Within DFT (r2SCAN), interstitial O neighboring a substitutional Ti impurity at the In site in bixbyite In2O3 (Ia-3) (charge +1, C1 symmetry, local vibrational mode: the only one, mainly a stretch of O-O) (remark: its lab check passed, but had no case like this) is found to have a harmonic frequency ω of 924 cm^-1, a harmonic vibrational frequency with ¹⁸O substituted for ¹⁶O at the defect O atom of 899 cm^-1 and a harmonic vibrational frequency with one ¹⁶O atom 1.46 Å from the defect's O replaced by ¹⁸O of 898 cm^-1. Within DFT (PBEsol), the C interstitial in InP (at the lowest point of the migration energy curve) (remark: the same calculation in r2SCAN missed its lab check) is found to have an algebraically smallest eigenvalue of P_ij, the elastic dipole tensor, in the 0 charge state (positive if the crystal expands) of 2.3 eV, a second-largest principal component of the elastic dipole tensor for charge state 0 (positive if the defect expands the lattice) of 6.5 eV and a P_1 in the 0 charge state (elastic dipole principal values ordered P_1 ≥ P_2 ≥ P_3, positive for dilatation of the crystal) of 9.7 eV. Within r2SCAN ΔSCF on r2SCAN+rVV10 geometries, a surface Hf atom (bonded to 4 F and 4 O; 2.2 Å below the adsorbate-free surface's top heavy atom) beside intact adsorbed SiH3(NiPr2) on monoclinic HfO2(-111) fluorinated to 18.3 F atoms/nm² (adsorption density 0.76 nm⁻²) (remark: its lab check passed, but had no case like this; the surface is metastable, as it has a lower form; a bond of the surface opens; less sure, as electrons probably drifted into a level that the hole pulls down; less sure for a transition metal in a compound) is found to have a Hf 4f7/2 core-level shift with respect to the substrate line of 0.81 eV and a final-state (screening) contribution to the Hf 4f7/2 binding energy shift from the substrate line of 0.15 eV. Within harmonic transition-state theory on rev-vdW-DF2, the reaction Ir(CH2CH)* → Ir* + CH2CH* on Ir(100) (remark: this method missed its lab check on barriers) is found to have a log10(k_f/s⁻¹) at 200 °C of 8.8, a log10(k_f/s⁻¹) at 300 °C of 9.5, a log10(k_f/s⁻¹) at 400 °C of 10.0 and a log10 k_b (s⁻¹ per site, unit coverages) at 300 °C of 6.8. an O vacancy near the interface of SiO2 on Si(001) (model 3) (0.4 Å into the amorphous SiO2 from interface 1) was studied in HISS (remark: one site in one model; shallow levels aren't counted), where its thermodynamically stable charge state across the entire band gap of Si equals 0.00 e. Within RPBE, an individual Mn atom on the (100) surface of Fe (remark: the same calculation in r2SCAN+rVV10 missed its lab check on barriers; functionals disagree on its spin) is found to have a ΔE_hop, easy direction of 0.134 eV and an energy barrier for the exchange mechanism with a surface atom of 0.377 eV. A Ga atom (bonded to 4 O; 3.80 Å from the defect) at an O vacancy (charge 0; the missing O was bonded to 2 Ga; nearest metals Ga at 1.4 Å, Ga at 1.6 Å, Ga at 2.7 Å, Ga at 3.6 Å and Ga at 3.6 Å) in amorphous Ga2O3 was studied in DFT (r2SCAN) (remark: not checked against measurements; a learned potential made the glass; with the core hole its sign may differ), where its initial-state ΔBE(Ga 1s) vs. the Ga mean in the defect-free film equals -0.05 eV and its initial-state contribution to the Ga 1s binding energy shift, referenced to the same atom with no defect present equals -0.03 eV. Intact adsorbed XeF2 on bare, unpassivated (101) surface of the anatase polymorph of TiO2 (adsorption density 0.86 nm⁻²) was studied in r2SCAN on r2SCAN+rVV10 geometries (remark: at best metastable, as a reacted form is lower), where its vacuum level (VL) shift due to the adsorbate, referenced to the adsorbate-free surface equals -0.44 eV. MoO2(acac)2 adsorbed on Mo(110) precovered with 1.1 acac per nm² (1.75 nm² cell, acac: acetylacetonate) was studied in RPBE//rev-vdW-DF2 (remark: the same calculation in rev-vdW-DF2 missed its lab check on clean surfaces; the program warned about an electronic state; the search may have missed a lower arrangement of the layer), where its adsorption energy E_ads (negative = bound) equals -2.29 eV. RuSi (Pm-3m) (uniaxial tension along [111] superimposed on a constant hydrostatic pressure of 8 GPa, other stress components relaxed, stress and strain relative to the hydrostatic state) was studied in DFT (r2SCAN) (remark: past the first instability in r2SCAN), where its tensile Cauchy stress σ at a strain of 25% equals 25.4 GPa, its tensile Cauchy stress σ at a strain of 27.5% equals 25.2 GPa, its tensile Cauchy stress σ at a strain of 30% equals 25.0 GPa and its tensile Cauchy stress σ at a strain of 32.5% equals 24.6 GPa. Within DD-PBE0 on HSE06 geometries, Sc on Hf's site next to Sc on Hf's site in HfZrO4 (Pc) (polar orthorhombic phase, Hf and Zr in alternate (001) planes, charge -1, spin 1/2, about C1 symmetry, nucleus: O with 1 Hf at 2.02 Å, 1 Zr at 2.12 Å and 1 Sc at 2.16 Å, 2.68 Å from the atom with the most spin) (remark: this charge is never the stable one; the sign means little, as η is near 1) is found to have an e²qQ/h for ¹⁷O of 0.83 MHz. Within hybrid DFT (HSE06), oxygen interstitial close to the amorphous ZrO2/amorphous SiO2 interface (a-ZrO2, 0.4 Å from interface 1, bonding 1 O + 1 Zr (charge +2) / 1 Si + 1 Zr (charge -2)) (remark: one site in one model; the glass itself may hold the carrier; includes a wider rearrangement of the stack; not converged with the cell's size; this method missed its lab check; includes rebonding) is found to have a ΔQ = (Σ m_i ΔR_i²)^½ between charge states +2 and +1 of 8.4 amu^½ Å.